Calculated properties

| compound | system | functional | remark | result |
|---|---|---|---|---|
| α-cristobalite SiO$_{2}$(101) with 4.9 Q3 silanols (single Si-OH) per nm² | reaction O-SiH(NMe2)2* + H2O + H2O → O-SiH(NMe2)(OH)* + HNMe2 + H2O (co-reactant's ligand exchange; following O-H* + SiH(NMe2)3 → O-SiH(NMe2)2* + HNMe2; the grafted Si is bonded to one O of the surface), 1.63 nm² simulation cell | transition-state theory on rev-vdW-DF2//r²SCAN+rVV10 | r2SCAN+rVV10 missed its lab check on barriers; the products lie above the transition state | log10 k (s⁻¹) for barrier crossing from the adsorbed state, 100 °C -2.8; log10 k (s⁻¹) for barrier crossing from the adsorbed state, 200 °C 0.1; log10 k (s⁻¹) for barrier crossing from the adsorbed state, 300 °C 1.9; log10 k (s⁻¹) for barrier crossing from the adsorbed state, 400 °C 3.1 |
| clean silicon (111) surface with a 2×2 array of adatoms | reaction Si2H6(g) → Si2H5* + H* (dissociative adsorption; Si2H5 goes to the Si rest atom and H to the Si adatom) at an adatom and the nearest rest atom (bare Si and bare Si), 1.54 nm² simulation cell | transition-state theory on r²SCAN+rVV10 | this method missed its lab check on barriers; a lower path may exist | log10 k (s⁻¹) for barrier crossing from the adsorbed state, 800 °C 9.3; log10 k (s⁻¹) for barrier crossing from the adsorbed state, 1000 °C 9.7 |